Co1 Mn1 O6 Sr2 (P4/mmm, no. 123), uniaxial strain ∥ [110]: -3% by DFT-PBEsol -> average transverse strain 0.912 %